Calculated properties

Sr6GeO8 (space group #225) by r2SCAN -> computed energy band gap 2.08 eV
ordered BeZn1.5Cd0.5SeSTe (space group #1) by LDA -> computed energy band gap 1.27 eV
stannite Cu2ZnSiTe4 (space group I-42m), -2.4% biaxial strain in the (100) plane by r2SCAN -> computed energy band gap 0.43 eV; vs experimental value: unstrained Cu2ZnSiTe4 (stannite, I-42m): band gap = 1.47 eV (300 K, direct)
InAlN2 (space group R3m), +3% biaxial strain in the (10-10) plane, other dimensions held by PBEsol -> computed energy band gap 0.48 eV; vs experimental value: Al0.5In0.5N (alloy, wurtzite, P63mc): optical gap = 2.56 eV (film, sputtered on sapphire, degenerate n-type 10^20-10^21 cm-3, Burstein-Moss shifted)
Mg2Te3O (space group #4) by DD-PBE0 -> computed energy band gap 1.63 eV
ZnMg2O3 (space group #71), at a pressure of 8 GPa by HSE06 -> computed energy band gap 5.04 eV
Sn2YLa (space group #38) by PBEsol+SOC -> computed energy band gap 0.00 eV
K3Rb3TeS2Se3 (space group #146), under uniaxial strain of -1.5% in the [1-100] direction by HSE06 -> computed energy band gap 1.78 eV
Sc2GeSb (space group #166) by r2SCAN -> computed energy band gap 0.00 eV
Ga4CdP4Se (space group #160) by BEEF-vdW -> computed energy band gap 0.96 eV
WNb2B6 (space group #166), at the lattice parameters of Mo2WB6 by r2SCAN -> computed energy band gap 0.00 eV
MgHg3RhNi (space group C2/m) by HISS -> computed energy band gap 0.00 eV
Zn2CdCaTe4 (space group #115) by PBE0 -> computed energy band gap 2.61 eV
InAl3P3As (space group Pmm2) by HSE06 -> computed energy band gap 2.08 eV
In7As4Sb3 (space group #160) by HISS+SOC -> computed energy band gap 0.00 eV
TlYSSe (space group #187) by N12 -> computed energy band gap 1.42 eV